Computed values

Compound	Space group	Case	Functional	Remark	Result
Mg5CdSe6	C2/m	-	r2SCAN meta-GGA	doubtful: a label or description may not fit the structure that was computed	CdSe–MgSe mixing energy (P3121 endmembers as reference) 12.56 meV per atom
CaCl2	-	(101) film, about 14 Å thick, with F for the outermost Cl	HISS	-	calculated bandgap 6.55 eV
Zn2BeSeTe2 (11-20)	P3m1, no. 156	8.2 Å film	HISS	-	calculated lowest direct bandgap 3.263 eV
Al4Ga2AsSb5	P3m1, no. 156	Mg-for-Al substitution (MgAl) (site 2 of 4), 1 in 16	HSE06 hybrid DFT	doubtful: it includes the strain energy of another functional's geometry	substitution energy E_sub 0.68 eV
AuCa2Sr	P4mm, no. 99	-	DFT-LDA	doubtful: it includes the strain energy of another functional's geometry	E_form -0.37 eV per atom
ZnLa2O4	P-1, no. 2	As-for-O substitution (AsO) (site 4 of 4), 1 in 16	r2SCAN meta-GGA	-	total spin moment m_s of the cell 1 μ_B; largest local magnetic moment (spin contribution) 0.374 μ_B
CdNa2SiSe4 (001)	I-42m, no. 121	9.9 Å film	r2SCAN+rVV10	-	calculated bandgap 0.24 eV
MgYPt4Al2	R-3m	(11-20) surface, 10.7 Å film	r2SCAN meta-GGA	-	calculated bandgap 0.00 eV